First-principles data

Compound & Space group & Theory & E$_{form}$ [eV/atom] & measured \\
\hline
trigonal SnLaBO$_{5}$ & P3$_{1}$, No. 144 & HSE06 hybrid DFT & -2.5 & - \\
orthorhombic dicobalt germanide & Pnma, No. 62 & r2SCAN meta-GGA & 0.0 & - \\
orthorhombic Sc$_{2}$LiO$_{3}$ & Cmmm, No. 65 & r2SCAN meta-GGA & -3.2 & - \\
tetragonal ordered Hg$_{0.5}$Zn$_{0.5}$S & P$\bar{4}$m2, No. 115 & HSE06+D3 & -0.6 & - \\
tetragonal MgCu$_{2}$SiTe$_{4}$ & I$\bar{4}$2m, No. 121 & HSE06 hybrid DFT & -0.4 & - \\
monoclinic Mn$_{3}$Li$_{4}$O$_{8}$ & C2/m, No. 12 & r²SCAN+U & -2.1 & - \\
VPd12 & Im-3 & r2SCAN meta-GGA & 0.0 & - \\
orthorhombic Al$_{2}$CaSe$_{4}$ & Cccm, No. 66 & r²SCAN+rVV10 & -1.4 & - \\
trigonal La$_{4}$Si$_{2}$I$_{3}$ & P$\bar{3}$m1, No. 164 & r²SCAN+rVV10 & -1.3 & - \\
SrNb2V2O11 & Cm & r²SCAN+U & -2.8 & - \\
rhombohedral Ba$_{2}$AsI & R$\bar{3}$m, No. 166 & r²SCAN+rVV10 & -1.8 & - \\
monoclinic Cd$_{2}$Mg$_{2}$TeSe$_{3}$ & C2, No. 5 & r²SCAN+rVV10 & -1.0 & - \\
tetragonal Cd$_{2}$Au$_{4}$Ca & I4/mmm, No. 139 & r2SCAN meta-GGA & -0.5 & - \\
orthorhombic SnLi$_{2}$Se$_{3}$ & Cmc2$_{1}$, No. 36 & r²SCAN+rVV10 & -0.9 & - \\
rhombohedral lithium metaniobate & R3c, No. 161 & r2SCAN meta-GGA & -2.8 & formation enthalpy = -1338 kJ/mol \\
CuIn5S8 & F-43m & r2SCAN meta-GGA & -0.7 & - \\
Rh8Zn5B4 & Cmmm & r2SCAN meta-GGA & -0.5 & - \\
Sr3Al2As4 & C2/c & r2SCAN meta-GGA & -1.2 & - \\
monoclinic mercury(I) nitrate & P2$_{1}$, No. 4 & HSE06+D3 & -0.3 & - \\
pyrochlore cadmium pyrotantalate & - & r2SCAN meta-GGA & -2.5 & - \\
cubic Fe$_{4}$MnZnO$_{8}$ & F$\bar{4}$3m, No. 216 & r2SCAN meta-GGA & -1.7 & - \\
monoclinic SnHfO$_{4}$ & P2/c, No. 13 & r²SCANh & -2.8 & - \\
dolomite (calcium magnesium dicarbonate) & - & r²SCAN+rVV10 & -2.4 & formation enthalpy = -2326.3 kJ/mol, or -2.411 eV/atom (298.15 K) \\
orthorhombic SnIn$_{2}$ZnO$_{6}$ & Ibca, No. 73 & r2SCAN meta-GGA & -1.8 & - \\